First-principles data

- Co adatom on bare AlN(10-10): PBEsol (remark: the same calculation in r2SCAN+rVV10 missed its lab check on barriers; assumes that the spin changes freely along the path; functionals disagree on its spin) adatom migration barrier for hopping in the most favourable direction 0.669 eV, adatom migration barrier for hopping in the second most favourable direction 1.740 eV
- first intermediate of Ga–As bond scission in Ga(OH)2(H2O)-AsH2 (GaAs cluster model) by H3PO4 in water, 2 further explicit waters, etchant at 1 mol/L, a path on which the metal first binds the new group; at this point: with the bond whole and a new group other than water on the metal: ωB97M-V/SMD//B3LYP-D4 Wiberg bond order between the central Ga and the leaving As 1.02, central Ga atomic charge (IAO) 1.06 e, IAO atomic charge on the departing As atom -0.07 e
- Cu (Fm-3m, cubic), Si impurity on the (111) surface, unreconstructed stepped (557) surface with 12.4 Å wide terraces and close-packed A-type steps ({100}-type microfacets), one Si every 7.6 Å along the step direction: PBEsol (remark: not checked against measurements; sensitive to the k-mesh; the binding is too near zero to tell its sign) energetic preference for the best step site over the best terrace site (positive for accumulation at steps) 0.00 eV, change in step energy per unit length on moving Si from the terrace to the step 0 meV/Å, log10 of the step-to-terrace site occupancy ratio (most stable site of each, dilute Boltzmann estimate at 25 °C) 0.0, log10 of the step-to-terrace site occupancy ratio (most stable site of each, dilute Boltzmann estimate at 200 °C) 0.0, log10 of the step-to-terrace site occupancy ratio (most stable site of each, dilute Boltzmann estimate at 400 °C) 0.0
- a-InGaO (In:Ga = 3:1), In atom (bonded to 5 O at 2.09 to 2.25 Å), non-defective cell, melt-quench realization 1: HSE06 on r2SCAN geometries (remark: such values missed their lab check, which had only other elements; a learned potential made the glass) ¹¹⁵In quadrupolar coupling constant C_Q 186 MHz
- *CCHCHCCCH2CC + *O → *CCHCHCCCHCC + *OH on Ir(211): optB88-vdW//rev-vdW-DF2 (remark: not checked against measurements) surface reaction energy ΔE, each adsorbate in its own cell 0.41 eV
- O-site N dopant in amorphous InGaZnO (In/Ga/Zn = 5/1/3), host O site with Zn/In/Zn/In neighbours originally at 1.99/2.08/2.12/2.19 Å: r²SCAN (remark: a learned potential made the glass; not checked against measurements, and a related check on crystals missed; a single hole may be bound too weakly; one site in one model; may include the glass's own relaxation) effective correlation energy U_eff 0.20 eV
- clean tungsten (110) surface, ethanethiol adsorbed, 1.13 nm² supercell: optB88-vdW//r2SCAN+rVV10 (remark: not checked against measurements) non-dissociative adsorption energy (negative if bound) -1.67 eV
- Al3Zr (I4/mmm), Ni on Al's site, the 4e Al site, D023 structure: RPBE + defect scattering theory (remark: not checked against measurements) Δρ_0,avg/c in the dilute limit 15.3 μΩ cm per at.%